Relaxed structures from a DFT study of the aqueous cleavage of the Si-N bond of Si(OH)3-NH2 (a cluster model of silicon nitride) by NH3; 3 further explicit waters

They can include metastable forms and fragments. Learned potentials proposed many of the starting structures.

The reactants' complex (14 H, 2 N, 6 O and 1 Si atoms, singlet), relaxed in B3LYP-D4 in a continuum of water:
23
pbc="F F F"
O 1.586 0.774 -1.792
Si 0.693 0.393 -0.488
O 0.606 -1.243 -0.398
O -0.779 1.101 -0.657
N 1.39 0.972 0.989
N 0.795 -0.077 -4.208
O -2.496 0.878 1.451
O -0.35 0.152 3.003
O -0.551 -2.321 1.829
H 1.281 0.45 -2.712
H 0.156 -1.655 0.384
H -1.435 1.006 0.08
H 1.452 1.988 1.08
H 2.301 0.578 1.233
H -0.071 -0.621 -4.152
H 1.49 -0.68 -4.655
H 0.615 0.693 -4.857
H 0.343 0.495 2.365
H -3.085 0.112 1.373
H -0.075 0.422 3.892
H -1.837 0.624 2.14
H -1.49 -2.528 1.704
H -0.54 -1.512 2.395

The products' complex (14 H, 2 N, 6 O and 1 Si atoms, singlet), relaxed in B3LYP-D4 in a continuum of water:
23
pbc="F F F"
O -1.209 -1.345 -1.016
Si -0.371 0.119 -1.167
O 0.97 -0.529 -2.053
O 0.471 0.651 0.171
N 3.174 0.45 0.273
N -1.982 0.895 -0.272
O -0.766 1.174 -2.412
O -1.922 -2.064 1.622
O -0.317 0.001 2.685
H -0.761 -2.085 -1.45
H 1.533 -1.143 -1.561
H 1.48 0.557 0.165
H 3.553 0.921 1.099
H 3.497 -0.52 0.316
H -1.881 1.903 -0.129
H -2.152 0.479 0.648
H -2.834 0.756 -0.823
H -0.814 0.749 3.048
H 3.632 0.872 -0.539
H -1.41 -1.367 2.089
H -1.718 -1.895 0.677
H -0.152 1.12 -3.159
H -0.019 0.3 1.786

An intermediate (14 H, 2 N, 6 O and 1 Si atoms, singlet), relaxed in B3LYP-D4 in a continuum of water:
23
pbc="F F F"
O 2.027 -0.82 1.035
Si 0.438 -0.777 0.506
O -0.073 0.329 -0.533
O -0.574 -1.991 1.063
N 0.992 -2.044 -0.884
N -0.073 0.393 2.077
O -0.063 0.12 -3.156
O 0.8 2.819 -0.248
O -2.546 1.25 -0.231
H 2.276 -0.286 1.801
H -0.068 0.205 -2.154
H -1.121 -1.818 1.841
H 0.203 -2.312 -1.48
H 1.388 -2.91 -0.507
H 0.419 1.291 2.031
H -1.071 0.624 2.04
H 0.109 0.001 3.007
H 1.7 -1.636 -1.501
H -0.47 0.937 -3.477
H 0.01 3.338 -0.036
H -1.625 0.875 -0.353
H -3.141 0.531 -0.486
H 0.464 1.88 -0.355
